- monoclinic Nb₂Tl₅S₄Br₉ (space group C2/m, no. 12), Cd atom occupying a Tl lattice site (6-fold site), sublattice concentration 1/10: r2SCAN lattice constant a 12.14 Å, lattice constant b 16.50 Å, lattice constant c 7.312 Å, mean distance from the doped site to its 6 nearest neighbours 2.863 Å, change in volume per atom -2.123 %
- cubic ZrAuGa (space group F-43m, no. 216): r2SCAN+SOC calculated smallest direct gap 0.783 eV
- tetragonal LaNi₉In₂(100) surface (space group P4/mbm, no. 127), 8.2 Å slab: r2SCAN density of states within about 0.2 eV of the Fermi level 0.854 states/eV per atom, spin polarisation near the Fermi level -50.90 %, largest spin moment on one atom 0.638 μB
- tetragonal CrAl₂ (space group I4₁/amd, no. 141): r2SCAN volume 14.7 Å³/atom
- monoclinic AgGeTaO₅ (space group C2/c, no. 15): rev-vdW-DF2 calculated widest gap near the Fermi level 2.206 eV, calculated gap between filled and empty levels 2.206 eV
- monoclinic Hg₂Mo₂O₇ (space group P2/c, no. 13): HSE06 calculated widest gap near the Fermi level 3.474 eV, calculated gap between filled and empty levels 3.474 eV
- tetragonal Ca₆AuAg (space group I4/mmm, no. 139): PBEsol formation energy -0.27 eV/atom
- monoclinic Sr₂PbS₃ (space group C2/c, no. 15): r2SCAN formation energy -1.87 eV/atom
- rhombohedral LaIr₂CoAl₄ (space group R-3m, no. 166), neutral Al-site vacancy (4-fold site), 32-site supercell: BEEF-vdW density of states within about 0.4 eV of the Fermi level 0.550 states/eV per atom
- monoclinic PdNb₂Te₆ (space group C2/m, no. 12): r2SCAN (remark: doubtful: it includes the strain energy of another functional's geometry) formation energy -0.47 eV/atom
- hexagonal Ti₄N₂AsSb (space group P-6m2, no. 187), Se atom occupying a N lattice site, sublattice concentration 1/8: LDA (VWN) density of states within about 0.4 eV of the Fermi level 0.536 states/eV per atom
- monoclinic CaV₂O₅ (space group P2₁/m, no. 11), Li atom occupying a Ca lattice site, sublattice concentration 1/4: r2SCAN+rVV10 substitution energy 3.18 eV